Calculated properties

Mo (space group Im-3m), -0.8% biaxial strain in the (110) plane
functional: TASK
calculated E$_{gap}$: 0.0 eV
lab value: unstrained Mo (Im-3m): band gap = 0 eV (a metal, no gap)

CdGa$_4$P$_4$Se (space group R3m, rhombohedral), under uniaxial strain of +1% in the [0001] direction, other dimensions fixed
functional: GW (G0W0 from PBE)
calculated E$_{gap}$: 2.0 eV

Cd3ZnS2Se2 (space group R3m)
functional: HSE06
calculated E$_{gap}$: 1.7 eV

KScTe$_2$ (space group P6$_3$/mmc, hexagonal), in the unit cell of RbScTe$_2$
functional: HSEsol
calculated E$_{gap}$: 1.5 eV

In$_6$N$_4$PAs (space group P3m1, trigonal)
functional: LDA (VWN)
calculated E$_{gap}$: 0.0 eV

Al$_3$As$_2$Sb (space group P3m1, trigonal)
functional: PBEsol0
calculated E$_{gap}$: 2.0 eV

CaZrN$_2$ (space group R$\bar{3}$m, rhombohedral)
functional: HSE06
calculated E$_{gap}$: 1.4 eV

V$_2$MoCr (space group F$\bar{4}$3m, cubic)
functional: HSE12s
calculated E$_{gap}$: 0.0 eV

YGaCO (space group R-3m), -1.5% uniaxial strain along [1-100]
functional: MVS
calculated E$_{gap}$: 1.1 eV

SiGe (space group R3, rhombohedral), at 5 GPa
functional: GAM
calculated E$_{gap}$: 0.0 eV
lab value: Si0.5Ge0.5 (alloy, amorphous): optical gap = 1.43 eV (film, hydrogenated a-Si,Ge:H, about 50 at.% Ge, magnetron sputtered, Tauc plot)

V$_4$AuC$_2$P (space group P$\bar{6}$m2, hexagonal)
functional: PBEsol+DMFT
calculated E$_{gap}$: 0.0 eV

Ru$_2$Ir$_3$Ag (space group P4/mmm, tetragonal)
functional: MS2
calculated E$_{gap}$: 0.0 eV

Mg$_2$SSe (space group P$\bar{4}$m2, tetragonal), under uniaxial strain of +2.4% in the [001] direction, other dimensions fixed
functional: HSE06
calculated E$_{gap}$: 3.7 eV

KGeAs (space group P3m1, trigonal)
functional: HSE06
calculated E$_{gap}$: 0.7 eV

WCo$_3$Al$_2$ (space group P4/mmm, tetragonal), (001) plane strained biaxially by -0.75%
functional: r2SCAN
calculated E$_{gap}$: 0.0 eV

Hf3Ni2Ga (space group P4/mmm)
functional: HSE06
calculated E$_{gap}$: 0.0 eV